The (100) surface of ErRuNiSi2 (space group I-4m2) (4.0 Å film) was studied in MACE-MPA-0 (machine-learned potential), where its γ_surf equals 1.75 J m⁻².
Within MACE-MPA-0 (machine-learned potential), the (010) surface of In3AuSn (space group Cm) (3.5 Å film) is found to have a γ_surf of 0.36 J m⁻².
ordered Ge0.5Si0.5O2 (001) (space group #14) (slab thickness = 9.4 Å) was studied in PBE, where its γ_surf equals 1.41 J m⁻².
Within PBEsol, the (110) surface of HfW (space group Pm-3m) (11.6 Å film) is found to have a γ_surf of 2.32 J m⁻².
intermetallic CoPd (100) (space group #12) (slab thickness = 8.7 Å) was studied in MEAM (force field), where its γ_surf equals 1.83 J m⁻².
scheelite LaNbO4 (001) (slab thickness = 11.7 Å) was studied in r2SCAN, where its γ_surf equals 0.81 J m⁻².
Experimentally, Ag (Fm-3m) has a mean surface energy of 1.14 J/m². Within WC, fcc Ag (001) (slab thickness = 8.1 Å) (remark: doubtful: it includes the strain energy of another functional's geometry) is found to have a γ_surf of 1.10 J m⁻².
ordered W0.25Mo0.75 (010) (space group #71) (slab thickness = 6.7 Å) was studied in PBE (remark: doubtful: it includes the strain energy of another functional's geometry), where its γ_surf equals 3.14 J m⁻².